Crystal	Case	Theory	Remark	s-orbital spin population in the atom's PAW sphere [electrons]	p-orbital spin population in the atom's PAW sphere [electrons]	l = 2 spin population in the atom's PAW augmentation sphere [electrons]
amorphous InGaZnO4 with a low mass density of 5.53 g cm⁻³	In atom (neighbours O at 2.06, 2.11, 2.17 and 2.18 Å; nearest metal Ga at 3.01 Å; 1.95 Å from the defect) at an O vacancy (charge +1; the missing O was bonded to 3 In; nearest metals In at 1.9 Å, In at 2.0 Å, In at 2.6 Å, Ga at 2.9 Å and In at 3.1 Å)	LAK on r²SCAN geometries	a learned potential made the glass; this form is never the stable one in HSE06	0.049	0.051	0.012